Within HSE06 ΔSCF on r2SCAN+rVV10 geometries, a C atom (in a molecule with no bond to the surface; bonded to 3 H and N; one of 2 alike) of intact adsorbed SiMe3(NMe2) on a-SiO<sub>2</sub> functionalized with OH at 4.1 groups/nm² (areal coverage of 0.69 per square nanometer) (remark: its lab check passed, but had no case like this; one small patch, and a learned potential made the glass; the surface is metastable, as it has a lower form) is found to have a C 1s core-electron binding energy (CEBE) from the adsorbate-free substrate's vacuum level on a scale anchored to one measured line of 291.36 eV.
Within PBEsol ΔSCF on r2SCAN+rVV10 geometries, a C atom (in C4H11OSi; bonded to 2 H, O and C) of reacted SiMe3(OEt) (split into C4H11OSi (on Ru) and CH3 (on Ru)) on bare Ru(0001) (coverage 0.99 per nm²) (remark: its lab check passed, but had no case like this; other products may be lower) is found to have a C 1s binding energy (referenced to the Fermi level, calibrated to one measured line) of 285.64 eV.